Simulation summary

| Crystal | Symmetry | Case | Theory | Calculated band gap [eV] | experimental value |
|---|---|---|---|---|---|
| wolframite-type TaScO<sub>4</sub> | - | - | DFT-r2SCAN | 4.61 | - |
| CuMg | #123 | - | DFT-PBEsol | 0.00 | - |
| Al<sub>2</sub>IrNb | #123 | - | PBEsol+DMFT | 0.00 | - |
| Au<sub>3</sub>Mo | #166 | - | DFT-PBEsol | 0.00 | - |
| SnPb<sub>4</sub>Te<sub>5</sub> | #166 | - | MVS | 1.07 | Pb0.8Sn0.2Te (alloy, Fm-3m): band gap = 0.21 eV (300 K, p-type, electrolyte contact, near-surface region, capacitance-voltage extrapolation) |
| Al<sub>3</sub>GaN<sub>3</sub>As | #156 | - | DFT-r2SCAN | 0.00 | - |
| OsNbAs | #216 | with the lattice vectors of NbOsSb | revTPSS | 0.00 | - |
| MgZn3Ge2O8 | R-3m | - | DFT-HSE06 | 3.68 | - |
| AsS<sub>2</sub> | #12 | - | rVV10 | 0.95 | - |
| WMnBaO<sub>6</sub> | #149 | -2% uniaxial strain parallel to [11-20] | DFT-HSE06 | 3.77 | - |
| In<sub>2</sub>Te<sub>3</sub> | #109 | - | B3PW91 | 2.36 | In2Te3 (F-43m): band gap = 1.0 eV (298 K) |
| Ca2SnS3 | C2/c | on the lattice of Sr2SnS3 | DFT-HSE06 | 2.69 | - |
| Mg<sub>2</sub>S<sub>3</sub>O | #4 | - | DFT-HSE06 | 2.82 | - |
| SrAuSi3 | Fmm2 | - | DFT-HSE06 | 0.00 | SrAuSi3 (phase not stated): band gap = 0 eV (a metal, no gap) |
| GaVO4 | C2/m | - | M05-2X | 7.07 | - |
| PbZn3Se3Te | P3m1 | - | HISS | 1.41 | - |